DFT results

We ran r²SCAN+rVV10 on K₂SiTeO₆ [R3] and found that its density ρ is 4.11 g/cm^3, its decomposition energy (negative if stable) is 64 meV/atom and its E_coh per atom is 4.62 eV/atom.
When Ba₂Sr₃O(O₂)₄ [C2] is calculated with r²SCAN, the E_f is -2.19 eV/atom.